A15 AuTa3, Zn_Au defect, 1 of 8 replaced by r2SCAN+rVV10 -> average DOS within approximately ±0.4 eV of the Fermi level 0.985 states/eV per atom
orthorhombic In6Rh5 (#71) by PET-MAD-S 1.6 (machine-learned potential) -> bulk modulus B0 124 GPa
rhombohedral Se3Ti2 (10-11) surface (#167), d_slab = 10.3 Å by r²SCAN -> electron affinity (EA) 5.04 eV
orthorhombic In3Ir (110) surface (#62), d_slab = 8.3 Å by r²SCAN -> work function Φ 4.14 eV